Simulation summary

BeMnS2 in I-42d
functional: DFT-HSE06
computed band gap: 3.89 eV